Computed values

Sc₂YN₃ (space group C2/m, no. 12) by GGA-PBEsol => average distance from the Y site to its 6 nearest neighbors 2.344 angstrom
YNbO₄ (space group P2₁/c, no. 14) by GGA-PBE => average distance from the Y site to its 6 nearest neighbors 2.268 angstrom
Y₂GeSiO₇ (space group Cm, no. 8) by GGA-PBEsol => average distance from the Y site to its 6 nearest neighbors 2.260 angstrom
Sc4YAlN6 (space group C2/m) by GGA-PBE => average distance from the Y site to its 6 nearest neighbors 2.330 angstrom